Computed values

HSE06 on r²SCAN+rVV10 geometries gives a free-standing (100) film of 6 cation layers cut from polar orthorhombic (Pca21) Hf0.5Zr0.5O2 (polar axis c, Hf and Zr in alternate planes, with 2 × (O added as a peroxide) on each face per 26 Å² cell) (remark: not checked against measurements; the k-mesh can miss a band edge) an ionisation energy (polarization's positive face) of 8.69 eV, an ionisation energy (polarization's negative face) of 8.85 eV, an electron affinity (polarization's positive face) of 4.22 eV, an electron affinity (polarization's negative face) of 4.38 eV and a theoretical band gap (counting any surface states) of 4.47 eV.
one-shot HSE06 on r²SCAN+rVV10 orbitals and geometries predicts that a polar o-phase (Pca21) ZrO2 (001) film with 6 layers of metal ions and vacuum on both sides (polar axis c, in-plane lattice relaxed, with areas as cut, with 1 × (OH⁻ added on the positive face and H⁺ added on the negative face) per 27 Å² cell) (remark: not checked against measurements; sensitive to the arrangement of H; the k-mesh can miss a band edge) has an ionisation energy (polarization's positive face) of 7.19 eV, an ionisation energy (polarization's negative face) of 7.18 eV, an electron affinity (polarization's positive face) of 2.26 eV, an electron affinity (polarization's negative face) of 2.25 eV and a theoretical band gap (counting any surface states) of 4.93 eV.
one-shot HSE06 on r²SCAN+rVV10 orbitals and geometries predicts that a freestanding (110)-oriented monoclinic HfO2 (P21/c) thin film with a thickness of 10 cation layers (clean slab) (remark: this method missed its lab check; the k-mesh can miss a band edge) has an ionisation energy (from the bulk band edge, mean of both faces) of 6.94 eV.
r²SCAN+rVV10 gives a free-standing α-PbO2-type (Pbcn) TiO2(100) slab with 5 cation layers (indices based on a 4.5 × 5.5 × 4.9 Å unit cell, bare surfaces) (remark: not checked against measurements; the k-mesh can miss a band edge) an ionisation energy (mean of both faces) of 8.12 eV, an electron affinity (mean of both faces) of 5.21 eV and a theoretical band gap (counting any surface states) of 2.91 eV.
r²SCAN+rVV10 predicts that a free-standing α-PbO2-type (Pbcn) SnO2(001) slab with 6 cation layers (indices based on a 4.7 × 5.7 × 5.2 Å unit cell, bare surfaces) (remark: not checked against measurements; the k-mesh can miss a band edge) has an ionisation energy (mean of both faces) of 7.55 eV, an electron affinity (mean of both faces) of 6.41 eV and a theoretical band gap (counting any surface states) of 1.14 eV.
one-shot HSE06 on r²SCAN+rVV10 orbitals and geometries gives a (001)-oriented freestanding β-Ga2O3 (C2/m) film 6 cation layers thick (planes indexed in a 12.2 × 3.0 × 5.8 Å lattice, strained by -2% along both in-plane axes, bare surfaces) (remark: this method missed its lab check; the k-mesh can miss a band edge) an ionisation energy (from the bulk band edge, mean of both faces) of 9.21 eV.
r²SCAN+rVV10 predicts that a polar o-phase (Pca21) ZrO2 (100) film with 6 layers of metal ions and vacuum on both sides (polar axis c, 1×2 cell, bare, doped with 1 Si for Zr per 51 Å² cell, dopants in the middle layers) (remark: not checked against measurements; includes the doped film's leaving its phase; the k-mesh can miss a band edge) has an ionisation energy (face with the higher vacuum level) of 7.63 eV, an ionisation energy (face with the lower vacuum level) of 7.59 eV, an electron affinity (face with the higher vacuum level) of 3.69 eV, an electron affinity (face with the lower vacuum level) of 3.66 eV and a theoretical band gap (counting any surface states) of 3.93 eV.
HSE06 on r²SCAN+rVV10 geometries gives a (10-10) slab in vacuum with 4 cation layers cleaved from bulk wurtzite ZnO (space group P6_3mc) (clean slab) (remark: this method missed its lab check; the k-mesh can miss a band edge) an ionisation energy (from the bulk band edge, mean of both faces) of 7.12 eV.